First-principles data

tetragonal zirconium tantalum nitride (Zr₄TaN₄) (space group I4/m, tetragonal) was studied in r²SCAN+SOC, where its D(E) averaged from about 0.2 eV below to about 0.2 eV above EF equals 0.281 states/eV per atom.